First-principles data

Calculations on Fdd2 Sr3As4(010) on F-43m AlAs(110) with r2SCAN+rVV10 with HSE06 band edges yield a valence band offset (Sr3As4 relative to AlAs) of 0.586 eV and a conduction band offset (Sr3As4 relative to AlAs) of -0.263 eV.
Calculations on Fd-3m C(110) on Cc Cu2GeS3(010) with r2SCAN+rVV10 with HSE06 band edges yield a valence band offset (C relative to Cu2GeS3) of -0.987 eV and a conduction band offset (C relative to Cu2GeS3) of 3.09 eV.
Calculations on cubic BaO(100) on a rhombohedral MgAl2Se4(0001) substrate with r2SCAN+rVV10 with HSE06 band edges yield a valence band offset (BaO relative to MgAl2Se4) of 0.959 eV and a conduction band offset (BaO relative to MgAl2Se4) of 2.23 eV.
In the lab, the interface of GaN with HfO2 shows a valence band offset of 0.5 eV (GaN's edge is the higher, ALD film, XPS) and a conduction band offset of 1 eV (HfO2's edge is the higher, plasma-enhanced ALD film, in situ XPS/UPS). With r2SCAN+rVV10 with HSE06 band edges, we obtain for hexagonal GaN(0001)A on a cubic HfO2(111) substrate, fit 2 a valence band offset (GaN relative to HfO2) of 1.23 eV and a conduction band offset (GaN relative to HfO2) of -1.00 eV.